With rigid-ion Morse (force field), we obtain for Li2MgZrO4 (space group I-4m2) (-0.8% strain applied along the [001] axis) a strain-induced change in total energy of 0.187 meV atom⁻¹ and a uniaxial stress (+ tensile, − compressive) of -0.764 GPa. With DFT (PBE), we obtain for SrTiO3 (space group P4mm) ((001) in-plane biaxial strain of +1.6%, no out-of-plane cell relaxation) (remark: doubtful: it includes the strain energy of another functional's geometry) a strain-induced change in total energy of -6.346 meV atom⁻¹. Calculations on NaLiW2O4 (space group C2/m) ([010] axis strained by +4.5%, remaining dimensions unchanged) with DFT (PBEsol) (remark: doubtful) yield a strain-induced change in total energy of 23.29 meV atom⁻¹. Calculations on ferroelectric LiTaO3 (space group R3c) (-1.2% biaxial strain in the (11-20) plane) with DFT (PBEsol) yield a strain-induced change in total energy of 3.030 meV atom⁻¹ and an avg. in-plane stress (+ = tension) of -3.740 GPa.